Computed values

ThBiAc₂LaO₄Te [P4/nmm], temperature: 300, mass of: Ac, mass: 138.9 | Boltzmann equation in r2SCAN, with Ac's mass set to 138.9 | relative coherence contribution to the lattice thermal conductivity at 300 K (BTE, r2SCAN, one element's mass changed) 4.09 % | Γ_4ph/Γ_total of heat-carrying phonons at 300 K (r2SCAN, BTE, mass of one element changed) 8.5 % | phonon mean free path at 50% cumulative lattice thermal conductivity at 300 K (BTE, r2SCAN, one element's mass changed) 21.3 nm | r2SCAN phonon thermal conductivity in the a direction at 300 K from Boltzmann transport theory with one element's mass artificially altered 7.60 W/m-K | phonon thermal conductivity along the b axis at T = 300 K from r²SCAN Boltzmann transport calculations with the mass of one atomic species modified 7.60 W/m-K | κph ∥ c (300 K, phonon BTE, DFT-r2SCAN, modified mass for one element) 1.88 W/m-K
MgBi₂O₆ [P4₂/mnm], temperature: 300, grain: 50, mass of: Mg, mass: 209.0 | Boltzmann equation in r2SCAN, with Mg's mass set to 209 | relative coherence contribution to the lattice thermal conductivity at 300 K (BTE, r2SCAN, one element's mass changed) 2.08 % | Γ_4ph/Γ_total of heat-carrying phonons at 300 K (r2SCAN, BTE, mass of one element changed) 6.5 % | phonon mean free path at 50% cumulative lattice thermal conductivity at 300 K (BTE, r2SCAN, one element's mass changed) 56.9 nm | r2SCAN phonon thermal conductivity in the a direction at 300 K from Boltzmann transport theory with one element's mass artificially altered 12.60 W/m-K | phonon thermal conductivity along the b axis at T = 300 K from r²SCAN Boltzmann transport calculations with the mass of one atomic species modified 12.60 W/m-K | κph ∥ c (300 K, phonon BTE, DFT-r2SCAN, modified mass for one element) 12.14 W/m-K
GaCd₂AgTe₄ [I4̄2m], temperature: 300, mass of: Ag, mass: 197.0 | Boltzmann equation in r2SCAN+rVV10, with Ag's mass set to 197 | relative coherence contribution to the lattice thermal conductivity at 300 K (BTE, r2SCAN, one element's mass changed) 4.49 % | Γ_4ph/Γ_total of heat-carrying phonons at 300 K (r2SCAN, BTE, mass of one element changed) 28.0 % | phonon mean free path at 50% cumulative lattice thermal conductivity at 300 K (BTE, r2SCAN, one element's mass changed) 85.4 nm | r2SCAN phonon thermal conductivity in the a direction at 300 K from Boltzmann transport theory with one element's mass artificially altered 1.66 W/m-K | phonon thermal conductivity along the b axis at T = 300 K from r²SCAN Boltzmann transport calculations with the mass of one atomic species modified 1.66 W/m-K | κph ∥ c (300 K, phonon BTE, DFT-r2SCAN, modified mass for one element) 1.64 W/m-K
ZnMg₃O₄ [Pm3̄m], temperature: 300, mass of: Zn, mass: 24.3 | Boltzmann equation in r2SCAN, with Zn's mass set to 24.3 | relative coherence contribution to the lattice thermal conductivity at 300 K (BTE, r2SCAN, one element's mass changed) 2.42 % | Γ_4ph/Γ_total of heat-carrying phonons at 300 K (r2SCAN, BTE, mass of one element changed) 10.3 % | phonon mean free path at 50% cumulative lattice thermal conductivity at 300 K (BTE, r2SCAN, one element's mass changed) 63.0 nm | r2SCAN phonon thermal conductivity in the a direction at 300 K from Boltzmann transport theory with one element's mass artificially altered 39.69 W/m-K | phonon thermal conductivity along the b axis at T = 300 K from r²SCAN Boltzmann transport calculations with the mass of one atomic species modified 39.69 W/m-K | κph ∥ c (300 K, phonon BTE, DFT-r2SCAN, modified mass for one element) 39.69 W/m-K
InAgTeSe [I2₁2₁2₁], temperature: 300, mass of: Se, mass: 127.6 | Boltzmann equation in r2SCAN, with Se's mass set to 127.6 | relative coherence contribution to the lattice thermal conductivity at 300 K (BTE, r2SCAN, one element's mass changed) 10.49 % | Γ_4ph/Γ_total of heat-carrying phonons at 300 K (r2SCAN, BTE, mass of one element changed) 29.8 % | phonon mean free path at 50% cumulative lattice thermal conductivity at 300 K (BTE, r2SCAN, one element's mass changed) 33.6 nm | r2SCAN phonon thermal conductivity in the a direction at 300 K from Boltzmann transport theory with one element's mass artificially altered 0.88 W/m-K | phonon thermal conductivity along the b axis at T = 300 K from r²SCAN Boltzmann transport calculations with the mass of one atomic species modified 0.91 W/m-K | κph ∥ c (300 K, phonon BTE, DFT-r2SCAN, modified mass for one element) 0.93 W/m-K
TaOBr₂ [C2/m], temperature: 300, mass of: O, mass: 4.0 | Boltzmann equation in r2SCAN+rVV10, with O's mass set to 4 | relative coherence contribution to the lattice thermal conductivity at 300 K (BTE, r2SCAN, one element's mass changed) 1.00 % | Γ_4ph/Γ_total of heat-carrying phonons at 300 K (r2SCAN, BTE, mass of one element changed) 11.0 % | phonon mean free path at 50% cumulative lattice thermal conductivity at 300 K (BTE, r2SCAN, one element's mass changed) 36.6 nm | r2SCAN phonon thermal conductivity in the a direction at 300 K from Boltzmann transport theory with one element's mass artificially altered 1.82 W/m-K | phonon thermal conductivity along the b axis at T = 300 K from r²SCAN Boltzmann transport calculations with the mass of one atomic species modified 21.70 W/m-K | κph ∥ c (300 K, phonon BTE, DFT-r2SCAN, modified mass for one element) 14.50 W/m-K
RhBO₃ [P6₃/m], temperature: 300, mass of: Rh, mass: 27.0 | Boltzmann equation in r2SCAN, with Rh's mass set to 27 | relative coherence contribution to the lattice thermal conductivity at 300 K (BTE, r2SCAN, one element's mass changed) 0.00 % | Γ_4ph/Γ_total of heat-carrying phonons at 300 K (r2SCAN, BTE, mass of one element changed) 8.0 % | phonon mean free path at 50% cumulative lattice thermal conductivity at 300 K (BTE, r2SCAN, one element's mass changed) 103.7 nm | r2SCAN phonon thermal conductivity in the a direction at 300 K from Boltzmann transport theory with one element's mass artificially altered 41.74 W/m-K | phonon thermal conductivity along the b axis at T = 300 K from r²SCAN Boltzmann transport calculations with the mass of one atomic species modified 41.74 W/m-K | κph ∥ c (300 K, phonon BTE, DFT-r2SCAN, modified mass for one element) 64.62 W/m-K
ScSbO₄ [Cmmm], temperature: 300, mass of: Sb, mass: 180.9 | Boltzmann equation in r2SCAN, with Sb's mass set to 180.9 | relative coherence contribution to the lattice thermal conductivity at 300 K (BTE, r2SCAN, one element's mass changed) 0.86 % | Γ_4ph/Γ_total of heat-carrying phonons at 300 K (r2SCAN, BTE, mass of one element changed) 3.3 % | phonon mean free path at 50% cumulative lattice thermal conductivity at 300 K (BTE, r2SCAN, one element's mass changed) 70.0 nm | r2SCAN phonon thermal conductivity in the a direction at 300 K from Boltzmann transport theory with one element's mass artificially altered 18.78 W/m-K | phonon thermal conductivity along the b axis at T = 300 K from r²SCAN Boltzmann transport calculations with the mass of one atomic species modified 28.62 W/m-K | κph ∥ c (300 K, phonon BTE, DFT-r2SCAN, modified mass for one element) 52.20 W/m-K
ZnCuTmS₃ [R3m], temperature: 300, mass of: Cu, mass: 23.0 | Boltzmann equation in r2SCAN+rVV10, with Cu's mass set to 23 | relative coherence contribution to the lattice thermal conductivity at 300 K (BTE, r2SCAN, one element's mass changed) 1.77 % | Γ_4ph/Γ_total of heat-carrying phonons at 300 K (r2SCAN, BTE, mass of one element changed) 9.3 % | phonon mean free path at 50% cumulative lattice thermal conductivity at 300 K (BTE, r2SCAN, one element's mass changed) 133.9 nm | r2SCAN phonon thermal conductivity in the a direction at 300 K from Boltzmann transport theory with one element's mass artificially altered 9.92 W/m-K | phonon thermal conductivity along the b axis at T = 300 K from r²SCAN Boltzmann transport calculations with the mass of one atomic species modified 9.92 W/m-K | κph ∥ c (300 K, phonon BTE, DFT-r2SCAN, modified mass for one element) 7.41 W/m-K
spinel Co₂MgO₄, temperature: 300, mass of: Mg, mass: 65.4 | Boltzmann equation in r2SCAN, with Mg's mass set to 65.4 | relative coherence contribution to the lattice thermal conductivity at 300 K (BTE, r2SCAN, one element's mass changed) 1.82 % | Γ_4ph/Γ_total of heat-carrying phonons at 300 K (r2SCAN, BTE, mass of one element changed) 2.4 % | phonon mean free path at 50% cumulative lattice thermal conductivity at 300 K (BTE, r2SCAN, one element's mass changed) 146.2 nm | r2SCAN phonon thermal conductivity in the a direction at 300 K from Boltzmann transport theory with one element's mass artificially altered 50.93 W/m-K | phonon thermal conductivity along the b axis at T = 300 K from r²SCAN Boltzmann transport calculations with the mass of one atomic species modified 50.93 W/m-K | κph ∥ c (300 K, phonon BTE, DFT-r2SCAN, modified mass for one element) 50.93 W/m-K
Ga2SiS [I-42d], temperature: 300, mass of: S, mass: 14.0 | Boltzmann equation in r2SCAN, with S's mass set to 14 | relative coherence contribution to the lattice thermal conductivity at 300 K (BTE, r2SCAN, one element's mass changed) 1.36 % | Γ_4ph/Γ_total of heat-carrying phonons at 300 K (r2SCAN, BTE, mass of one element changed) 10.5 % | phonon mean free path at 50% cumulative lattice thermal conductivity at 300 K (BTE, r2SCAN, one element's mass changed) 118.0 nm | r2SCAN phonon thermal conductivity in the a direction at 300 K from Boltzmann transport theory with one element's mass artificially altered 14.78 W/m-K | phonon thermal conductivity along the b axis at T = 300 K from r²SCAN Boltzmann transport calculations with the mass of one atomic species modified 14.78 W/m-K | κph ∥ c (300 K, phonon BTE, DFT-r2SCAN, modified mass for one element) 15.49 W/m-K
Be₂SeS [I4̄2d], temperature: 300, mass of: S, mass: 127.6 | Boltzmann equation in r2SCAN, with S's mass set to 127.6 | relative coherence contribution to the lattice thermal conductivity at 300 K (BTE, r2SCAN, one element's mass changed) 0.00 % | Γ_4ph/Γ_total of heat-carrying phonons at 300 K (r2SCAN, BTE, mass of one element changed) 4.0 % | phonon mean free path at 50% cumulative lattice thermal conductivity at 300 K (BTE, r2SCAN, one element's mass changed) 321.6 nm | r2SCAN phonon thermal conductivity in the a direction at 300 K from Boltzmann transport theory with one element's mass artificially altered 55.24 W/m-K | phonon thermal conductivity along the b axis at T = 300 K from r²SCAN Boltzmann transport calculations with the mass of one atomic species modified 55.24 W/m-K | κph ∥ c (300 K, phonon BTE, DFT-r2SCAN, modified mass for one element) 60.05 W/m-K
IrVGe [F4̄3m], temperature: 300, mass of: Ir, mass: 300.0 | Boltzmann equation in r2SCAN, with Ir's mass set to 300 | relative coherence contribution to the lattice thermal conductivity at 300 K (BTE, r2SCAN, one element's mass changed) 0.78 % | Γ_4ph/Γ_total of heat-carrying phonons at 300 K (r2SCAN, BTE, mass of one element changed) 3.1 % | phonon mean free path at 50% cumulative lattice thermal conductivity at 300 K (BTE, r2SCAN, one element's mass changed) 143.6 nm | r2SCAN phonon thermal conductivity in the a direction at 300 K from Boltzmann transport theory with one element's mass artificially altered 30.16 W/m-K | phonon thermal conductivity along the b axis at T = 300 K from r²SCAN Boltzmann transport calculations with the mass of one atomic species modified 30.16 W/m-K | κph ∥ c (300 K, phonon BTE, DFT-r2SCAN, modified mass for one element) 30.16 W/m-K
In2P3N7 [P-421m], temperature: 300, mass of: In, mass: 31.0 | Boltzmann equation in r2SCAN, with In's mass set to 31 | relative coherence contribution to the lattice thermal conductivity at 300 K (BTE, r2SCAN, one element's mass changed) 26.99 % | Γ_4ph/Γ_total of heat-carrying phonons at 300 K (r2SCAN, BTE, mass of one element changed) 19.2 % | phonon mean free path at 50% cumulative lattice thermal conductivity at 300 K (BTE, r2SCAN, one element's mass changed) 7.1 nm | r2SCAN phonon thermal conductivity in the a direction at 300 K from Boltzmann transport theory with one element's mass artificially altered 3.90 W/m-K | phonon thermal conductivity along the b axis at T = 300 K from r²SCAN Boltzmann transport calculations with the mass of one atomic species modified 3.90 W/m-K | κph ∥ c (300 K, phonon BTE, DFT-r2SCAN, modified mass for one element) 3.01 W/m-K
Ni₂HfCaSb₂ [I4̄2d], temperature: 300, mass of: Ca, mass: 178.5 | Boltzmann equation in r2SCAN, with Ca's mass set to 178.5 | relative coherence contribution to the lattice thermal conductivity at 300 K (BTE, r2SCAN, one element's mass changed) 3.55 % | Γ_4ph/Γ_total of heat-carrying phonons at 300 K (r2SCAN, BTE, mass of one element changed) 3.8 % | phonon mean free path at 50% cumulative lattice thermal conductivity at 300 K (BTE, r2SCAN, one element's mass changed) 45.7 nm | r2SCAN phonon thermal conductivity in the a direction at 300 K from Boltzmann transport theory with one element's mass artificially altered 5.56 W/m-K | phonon thermal conductivity along the b axis at T = 300 K from r²SCAN Boltzmann transport calculations with the mass of one atomic species modified 5.56 W/m-K | κph ∥ c (300 K, phonon BTE, DFT-r2SCAN, modified mass for one element) 4.80 W/m-K
MgGeN₂ [I4̄2d], temperature: 300, mass of: Mg, mass: 9.0 | Boltzmann equation in r2SCAN, with Mg's mass set to 9 | relative coherence contribution to the lattice thermal conductivity at 300 K (BTE, r2SCAN, one element's mass changed) 0.37 % | Γ_4ph/Γ_total of heat-carrying phonons at 300 K (r2SCAN, BTE, mass of one element changed) 1.4 % | phonon mean free path at 50% cumulative lattice thermal conductivity at 300 K (BTE, r2SCAN, one element's mass changed) 220.3 nm | r2SCAN phonon thermal conductivity in the a direction at 300 K from Boltzmann transport theory with one element's mass artificially altered 68.68 W/m-K | phonon thermal conductivity along the b axis at T = 300 K from r²SCAN Boltzmann transport calculations with the mass of one atomic species modified 68.68 W/m-K | κph ∥ c (300 K, phonon BTE, DFT-r2SCAN, modified mass for one element) 82.70 W/m-K
Pb₃Ge₁₀Te₁₀S₃ [R3], temperature: 300, mass of: Pb, mass: 72.6 | Boltzmann equation in r2SCAN+rVV10, with Pb's mass set to 72.6 | relative coherence contribution to the lattice thermal conductivity at 300 K (BTE, r2SCAN, one element's mass changed) 22.98 % | Γ_4ph/Γ_total of heat-carrying phonons at 300 K (r2SCAN, BTE, mass of one element changed) 7.5 % | phonon mean free path at 50% cumulative lattice thermal conductivity at 300 K (BTE, r2SCAN, one element's mass changed) 21.3 nm | r2SCAN phonon thermal conductivity in the a direction at 300 K from Boltzmann transport theory with one element's mass artificially altered 1.23 W/m-K | phonon thermal conductivity along the b axis at T = 300 K from r²SCAN Boltzmann transport calculations with the mass of one atomic species modified 1.23 W/m-K | κph ∥ c (300 K, phonon BTE, DFT-r2SCAN, modified mass for one element) 0.74 W/m-K
ThBiLa₃O₄Te [P4mm], temperature: 300, mass of: O, mass: 13.0 | Boltzmann equation in r2SCAN, with O's mass set to 13 | relative coherence contribution to the lattice thermal conductivity at 300 K (BTE, r2SCAN, one element's mass changed) 2.45 % | Γ_4ph/Γ_total of heat-carrying phonons at 300 K (r2SCAN, BTE, mass of one element changed) 9.2 % | phonon mean free path at 50% cumulative lattice thermal conductivity at 300 K (BTE, r2SCAN, one element's mass changed) 23.0 nm | r2SCAN phonon thermal conductivity in the a direction at 300 K from Boltzmann transport theory with one element's mass artificially altered 8.09 W/m-K | phonon thermal conductivity along the b axis at T = 300 K from r²SCAN Boltzmann transport calculations with the mass of one atomic species modified 8.09 W/m-K | κph ∥ c (300 K, phonon BTE, DFT-r2SCAN, modified mass for one element) 2.45 W/m-K
BeMgC [P4/nmm], temperature: 300, mass of: Mg, mass: 1.0 | Boltzmann equation in r2SCAN+rVV10, with Mg's mass set to 1 | relative coherence contribution to the lattice thermal conductivity at 300 K (BTE, r2SCAN, one element's mass changed) 0.32 % | Γ_4ph/Γ_total of heat-carrying phonons at 300 K (r2SCAN, BTE, mass of one element changed) 16.3 % | phonon mean free path at 50% cumulative lattice thermal conductivity at 300 K (BTE, r2SCAN, one element's mass changed) 42.0 nm | r2SCAN phonon thermal conductivity in the a direction at 300 K from Boltzmann transport theory with one element's mass artificially altered 66.25 W/m-K | phonon thermal conductivity along the b axis at T = 300 K from r²SCAN Boltzmann transport calculations with the mass of one atomic species modified 66.25 W/m-K | κph ∥ c (300 K, phonon BTE, DFT-r2SCAN, modified mass for one element) 25.70 W/m-K
luzonite-type Ga₃InN₄, temperature: 300, mass of: In, mass: 69.7 | Boltzmann equation in r2SCAN, with In's mass set to 69.7 | relative coherence contribution to the lattice thermal conductivity at 300 K (BTE, r2SCAN, one element's mass changed) 0.00 % | Γ_4ph/Γ_total of heat-carrying phonons at 300 K (r2SCAN, BTE, mass of one element changed) 6.0 % | phonon mean free path at 50% cumulative lattice thermal conductivity at 300 K (BTE, r2SCAN, one element's mass changed) 224.0 nm | r2SCAN phonon thermal conductivity in the a direction at 300 K from Boltzmann transport theory with one element's mass artificially altered 120.04 W/m-K | phonon thermal conductivity along the b axis at T = 300 K from r²SCAN Boltzmann transport calculations with the mass of one atomic species modified 120.04 W/m-K | κph ∥ c (300 K, phonon BTE, DFT-r2SCAN, modified mass for one element) 120.04 W/m-K
ScCuTe₂ [P3m1], temperature: 300, mass of: Cu, mass: 107.9 | Boltzmann equation in r2SCAN, with Cu's mass set to 107.9 | relative coherence contribution to the lattice thermal conductivity at 300 K (BTE, r2SCAN, one element's mass changed) 3.29 % | Γ_4ph/Γ_total of heat-carrying phonons at 300 K (r2SCAN, BTE, mass of one element changed) 12.8 % | phonon mean free path at 50% cumulative lattice thermal conductivity at 300 K (BTE, r2SCAN, one element's mass changed) 67.5 nm | r2SCAN phonon thermal conductivity in the a direction at 300 K from Boltzmann transport theory with one element's mass artificially altered 3.05 W/m-K | phonon thermal conductivity along the b axis at T = 300 K from r²SCAN Boltzmann transport calculations with the mass of one atomic species modified 3.05 W/m-K | κph ∥ c (300 K, phonon BTE, DFT-r2SCAN, modified mass for one element) 2.43 W/m-K
ZnMg₂O₃ [Immm], temperature: 300, grain: 20, mass of: Zn, mass: 24.3 | Boltzmann equation in r2SCAN, with Zn's mass set to 24.3 | relative coherence contribution to the lattice thermal conductivity at 300 K (BTE, r2SCAN, one element's mass changed) 2.74 % | Γ_4ph/Γ_total of heat-carrying phonons at 300 K (r2SCAN, BTE, mass of one element changed) 11.2 % | phonon mean free path at 50% cumulative lattice thermal conductivity at 300 K (BTE, r2SCAN, one element's mass changed) 44.6 nm | r2SCAN phonon thermal conductivity in the a direction at 300 K from Boltzmann transport theory with one element's mass artificially altered 32.64 W/m-K | phonon thermal conductivity along the b axis at T = 300 K from r²SCAN Boltzmann transport calculations with the mass of one atomic species modified 28.61 W/m-K | κph ∥ c (300 K, phonon BTE, DFT-r2SCAN, modified mass for one element) 27.70 W/m-K
Al₃GaN₄ [P4̄3m], temperature: 300, mass of: Ga, mass: 27.0 | Boltzmann equation in r2SCAN, with Ga's mass set to 27 | relative coherence contribution to the lattice thermal conductivity at 300 K (BTE, r2SCAN, one element's mass changed) 1.00 % | Γ_4ph/Γ_total of heat-carrying phonons at 300 K (r2SCAN, BTE, mass of one element changed) 2.0 % | phonon mean free path at 50% cumulative lattice thermal conductivity at 300 K (BTE, r2SCAN, one element's mass changed) 176.1 nm | r2SCAN phonon thermal conductivity in the a direction at 300 K from Boltzmann transport theory with one element's mass artificially altered 236.29 W/m-K | phonon thermal conductivity along the b axis at T = 300 K from r²SCAN Boltzmann transport calculations with the mass of one atomic species modified 236.29 W/m-K | κph ∥ c (300 K, phonon BTE, DFT-r2SCAN, modified mass for one element) 236.29 W/m-K
Si₃C₂S₂ [P4̄m2], temperature: 300, mass of: C, mass: 28.0 | Boltzmann equation in r2SCAN+D4, with C's mass set to 28 | relative coherence contribution to the lattice thermal conductivity at 300 K (BTE, r2SCAN, one element's mass changed) 0.12 % | Γ_4ph/Γ_total of heat-carrying phonons at 300 K (r2SCAN, BTE, mass of one element changed) 3.7 % | phonon mean free path at 50% cumulative lattice thermal conductivity at 300 K (BTE, r2SCAN, one element's mass changed) 127.5 nm | r2SCAN phonon thermal conductivity in the a direction at 300 K from Boltzmann transport theory with one element's mass artificially altered 146.15 W/m-K | phonon thermal conductivity along the b axis at T = 300 K from r²SCAN Boltzmann transport calculations with the mass of one atomic species modified 146.15 W/m-K | κph ∥ c (300 K, phonon BTE, DFT-r2SCAN, modified mass for one element) 6.08 W/m-K